- theta-tantalum nitride, along: 0 0 1: DFT-r2SCAN ideal tensile strength along c 120.8 GPa, tensile strain at the peak stress 32 %